Calculated properties

crystal & symmetry & system & functional & remark & result \\
\hline
HfAgGe2 & P4/nmm & (100) surface, 3.8 Å film & DFT (PBEsol) & - & density of electronic states g(E) within roughly 0.2 eV on either side of the Fermi level 0.474 states/eV per atom \\
Cu8In intermetallic & #139 & (110) face, 11.0 Å thick film & hybrid DFT (HSE06) & - & density of electronic states g(E) within roughly 0.2 eV on either side of the Fermi level 0.249 states/eV per atom \\
VFeGa intermetallic & - & (110) film, roughly 10 Å in thickness, outermost Ga sites occupied by Al & DFT (r2SCAN) & doubtful & density of electronic states g(E) within roughly 0.2 eV on either side of the Fermi level 0.689 states/eV per atom; spin polarization near the Fermi level 7.37 %; largest local magnetic moment (spin contribution) 2.250 Bohr magnetons \\
gadolinium cobalt aluminum germanide Gd2CoAl4Ge2 & #139 & - & DFT (r2SCAN) & - & density of electronic states g(E) within roughly 0.2 eV on either side of the Fermi level 0.263 states/eV per atom; spin polarization near the Fermi level -14.29 %; largest local magnetic moment (spin contribution) 6.840 Bohr magnetons \\
strontium rhodium nitride Sr3RhN3 & #176 & (0001) face, 13.1 Å thick film & r2SCAN+SOC & - & density of electronic states g(E) within roughly 0.2 eV on either side of the Fermi level 0.804 states/eV per atom \\
Ti3Zn2Ga intermetallic & #65 & (100) face, 5.9 Å thick film & r2SCAN+SOC & - & density of electronic states g(E) within roughly 0.2 eV on either side of the Fermi level 1.167 states/eV per atom \\
VRh & Cmmm & (100) surface, 17.3 Å film & vdW-DF & - & density of electronic states g(E) within roughly 0.2 eV on either side of the Fermi level 1.110 states/eV per atom \\
PrCu2Si2 & I4/mmm & (100) surface, 6.0 Å film & DFT (PBEsol) & - & density of electronic states g(E) within roughly 0.2 eV on either side of the Fermi level 1.585 states/eV per atom; spin polarization near the Fermi level 75.64 %; largest local magnetic moment (spin contribution) 2.138 Bohr magnetons \\
BaIrRhB2 & I-4m2 & (100) surface, 3.9 Å film & MS-B86bl & doubtful & density of electronic states g(E) within roughly 0.2 eV on either side of the Fermi level 0.553 states/eV per atom \\
Sc2NiAl intermetallic & - & (110) film, roughly 9 Å in thickness, outermost Al sites occupied by Mg & DFT (PBEsol) & - & density of electronic states g(E) within roughly 0.2 eV on either side of the Fermi level 0.923 states/eV per atom \\
RuRh4 & R-3m & (10-11) surface, 9.2 Å film & r2SCAN+SOC & - & density of electronic states g(E) within roughly 0.2 eV on either side of the Fermi level 1.365 states/eV per atom \\
W6Mo & C2/m & (100) surface, 9.0 Å film & DFT (r2SCAN) & - & density of electronic states g(E) within roughly 0.2 eV on either side of the Fermi level 0.633 states/eV per atom \\